## CuMnRh2O5 (No. 187)
r2SCAN+U, by a search for non-collinear orders results
net moment with spins free to turn: 0.00 μB per formula unit

## CaFe2O4 (R-3m)
r2SCAN, by a search for non-collinear orders results
net moment with spins free to turn: 0.00 μB per formula unit

## CaCu3SnTc3O12 (No. 11)
r2SCAN+U, by a search for non-collinear orders results
net moment with spins free to turn: 1.76 μB per formula unit

## Na2FeSc3O7 (No. 194)
r2SCAN+U, by a search for non-collinear orders results
net moment with spins free to turn: 0.00 μB per formula unit